DFT results

compound	symmetry	theory	volume [Å³/atom]
cadmium zinc telluride (CdZnTe2)	P-4m2	PET-OMAD-S (machine-learned potential)	31.0
cadmium mercury telluride (Cd2Hg3Te5)	I-4m2	WC	35.3